First-principles data

r2SCAN run on Mn₄Pd₃Ni (P4/mmm) finished: lattice constant a = 2.953 Å, lattice constant c = 13.18 Å, density = 8.634 g/cm³, mean distance to the nearest neighbour = 2.643 Å
SevenNet-l3i5 (machine-learned potential) run on PbGe₂Si₂ (R3m) finished: formation energy = 0.27 eV/atom
rigid-ion Morse (force field) run on Ca₂CoO₃ (P-3m1) finished: bulk modulus = 127 GPa
rVV10 run on VCl₂ (C2/m), +1.5% shear strain between [010] and [001] finished: net magnetic moment = 0.00 μB/atom